Computed values

In experiments on unstrained CdSnP2 (chalcopyrite, I-42d), the electron mass is 0.036 m_e (300 K). At the r2SCAN meta-GGA level, chalcopyrite CdSnP2 (I-42d, #122) (+3.6% shear strain between [110] and [001]) shows a conduction-band effective mass of 0.07 mₑ.

According to mBJ, RhBiS (P2_13, #198) (at 3 GPa) (remark: doubtful) has a conduction-band effective mass of 0.54 mₑ.

At the DFT (PBEsol) level, AgSc4AlSe8 (P-42m, #111) shows a conduction-band effective mass of 1.90 mₑ.

At the MS0 level, Ge2H6O2S (Cmcm, #63) (-2.25% uniaxial strain along [010]) shows a conduction-band effective mass of 0.80 mₑ.

According to TASK, As4S2TeSeCl4 (Cm, #8) has a conduction-band effective mass of 0.50 mₑ.

According to r2SCAN meta-GGA, BaLaNiSbO6 (Cm, #8) (remark: doubtful) has a conduction-band effective mass of 1.09 mₑ.

According to DFT (PBEsol), KAlSTe (I212121) has a conduction-band effective mass of 0.28 mₑ.

In experiments on SiC (phase not stated) at ambient pressure, the electron mass is 0.6 m_e (mean value). According to revTPSS, 21R-SiC (at 6 GPa) has a conduction-band effective mass of 0.48 mₑ.

According to rSCAN, Cs2TaOCl5 (I4mm, #107) has a conduction-band effective mass of 1.90 mₑ.

At the optB88-vdW level, Ga2Te5 (I4/m, #87) shows a conduction-band effective mass of 0.19 mₑ.

According to r2SCAN meta-GGA, RbMgBiCl6 (P312) has a conduction-band effective mass of 1.37 mₑ.

According to DFT (PBEsol), CdMgSe2 (P3m1, #156) has a conduction-band effective mass of 0.12 mₑ.